Crystal, Symmetry, System, Theory, Strain averaged over the two transverse directions [%]
BeO, P42/mnm, +2% uniaxial strain along [110], HSE06, -0.355
Sr3Ca3SnS8, "R-3m, rhombohedral", -3% uniaxial strain along [11-20], r2SCAN, 0.765
In4Bi, P-3m1, -1.6% uniaxial strain along [1-100], r2SCAN, 0.708
AgInGeSe4, I-4, +1.5% uniaxial strain along [001], HSE06, -0.536
HfCuSn, P63mc, +1% uniaxial strain along [1-100], r2SCAN, -0.311
ilmenite-type zinc metastannate, "R-3, rhombohedral", +3.6% uniaxial strain along [0001], HSE06, -0.663
ZrTi2Se6, "P-3m1, trigonal", -1.2% uniaxial strain along [1-100], r2SCAN+D3(BJ), 0.272
SrCaPt3Zn, "R3m, rhombohedral", -0.75% uniaxial strain along [1-100], r2SCAN, 0.213
Hf2ZrSe2Te4, "P3m1, trigonal", +1.6% uniaxial strain along [11-20], r2SCAN+D3(BJ), -0.329
La2Rh4NiPdB2, I4/mmm, -1.5% uniaxial strain along [001], r2SCAN, 0.407
Al2AsSb, R3m, +2% uniaxial strain along [0001], r2SCAN, -0.392
K3TaSeTe3, "R3m, rhombohedral", +0.8% uniaxial strain along [1-100], HSE06, -0.438
2H-silicon carbide, "P63mc, hexagonal", -0.5% uniaxial strain along [11-20], r2SCAN, 0.064
LaMo2Si2C, "P4/mmm, tetragonal", +1.6% uniaxial strain along [110], r2SCAN, -0.441
SrNbNO2, "I4cm, tetragonal", -1% uniaxial strain along [110], HSE06, 0.348
ordered Mg0.25Hg0.125Zn0.625Se, "P3m1, trigonal", +1.5% uniaxial strain along [11-20], HSE06, -0.456
Pd4Ni, "I4/mmm, tetragonal", -2% uniaxial strain along [110], PBEsol, 0.826